Q: What does r2SCAN+rVV10 give for trigonal cesium erbium niobium bromide CsErNb6Br18 [P-31c, trigonal]?
A: The K_0 is 26 GPa.

Q: What does r2SCAN give for SrCa2Ag [Cmcm]?
A: The K_0 is 21 GPa.